Computed values

Within r2SCAN, W substituting for Al at the coincidence interface of Al-terminated θ-CuAl2(001) with Ti(0001) (1 solute per 1.08 nm², 3:15 surface unit cell match, twist angle 15°, Ti strain 0.1% and -3.6%) (remark: not checked against measurements; an idealized interface, with no sites tried inside the Ti; the partner has distorted; the host has moments that may be an artifact; the interface was relaxed in a higher electronic state) is found to have an E$_{seg}$ at the most stable segregation site, relative to a substitutional site in bulk CuAl$_2$ (negative if bound) of -0.86 eV.
Within PBEsol, the band of the Si-O stretch of OH bonded to Si (mixed with the bend of OH bonded to Si; motion of the slab's own bonds; the lower in wavenumber of 2 such; 2 modes per cell) at the reacting site before the step O-SiMe3* + SiH2(NEt2)2 → O-SiH2(NEt2)* + SiMe3(NEt2) (earlier: SiMe3(NMe2) binds at O-H and loses NMe2 as HNMe2) on (101) surface of α-cristobalite SiO$_2$ with 4.9 Q³ silanols/nm² (cell covering 1.6 square nanometres) (remark: such values missed their lab check in r2SCAN+rVV10) is found to have an ω$_{harm}$ (intensity-weighted mean) of 884 cm^-1.
Within RPBE, a 4-atom Zn cluster on Ru(0001), with a full layer of H in fcc hollows (unreacted with the surface) (remark: the same calculation in r2SCAN+rVV10 missed its lab check; a larger cell may hold a lower, longer shape) is found to have an energy of the heaped or upright form relative to the flat-lying form of 0.03 eV.
an O vacancy with 2 H atoms added near the interface between orthorhombic Hf$_{0.5}$Zr$_{0.5}$O$_2$(100) and amorphous SiO$_2$ (5.9 Å from interface 1, on the orthorhombic Hf$_{0.5}$Zr$_{0.5}$O$_2$ side) was studied in r2SCAN (remark: one site in one model; not checked against measurements), where its binding energy (positive if bound) relative to 2 separate atoms of interstitial H 6.2 Å into the orthorhombic Hf0.5Zr0.5O2 (Fermi level at mid-gap of orthorhombic Hf0.5Zr0.5O2) equals 0.92 eV and its binding energy (positive if bound) relative to 2 separate atoms of interstitial H 6.2 Å into the orthorhombic Hf0.5Zr0.5O2 (Fermi level at the CBM of orthorhombic Hf0.5Zr0.5O2) equals 0.76 eV.